According to DFT (LDA), the point defect As_{Si} (next to 6 Mo, 3 Si and 1 Ti) in Ti₂Mo₄Si₅ [C2/c, #15] (1 in 20) (remark: doubtful: it includes the strain energy of another functional's geometry) has a substitution energy of 0.9 eV.